Calculated properties

| Formula | Symmetry | Functional | Result | measured |
|---|---|---|---|---|
| Pb₂Sb₂O₄BrCl | Amm2 | DFT (LDA) | hole effective mass (harmonic mean over directions) 0.845 m₀; Voigt–Reuss–Hill shear modulus 30.85 GPa; E_VRH 79.51 GPa; highest Γ-point phonon frequency of the simulation cell 546.8 cm^-1; enthalpy of mixing ΔH_mix from the Cmcm end members PbSbO₂Br and PbSbO₂Cl 2.841 meV per atom; Poisson's ratio (Hill) 0.289 | - |
| GaAsS₃Se | P1 | DFT-HSE06 | calculated direct gap Eg,dir 2.771 eV | - |
| Ba6MgZnS8 | R32 | r²SCAN+rVV10 | electron band mass 0.87 m₀ | - |
| Cs4BeBi2 | R-3m | WC | formation energy per atom -0.3 eV atom⁻¹ | - |
| lithium scandium bismuth oxide (LiSc₂BiO₆) | R3 | DFT (LDA) | electron band mass 0.71 m₀ | - |
| titanium tantalum vanadium carbide (Ti₂TaVC₄) | R3̄m | SG4 | density of states within about 0.2 eV of the Fermi energy 0.330 states/eV per atom | - |
| chalcopyrite ZnSiAs₂ | - | evGW0@r²SCAN | calculated band gap Eg 1.7 eV | band gap 1.7 eV (chalcopyrite, 300 K, direct) |
| RuCu3 | Cmmm | optB86b-vdW | calculated band gap Eg 0.0 eV | - |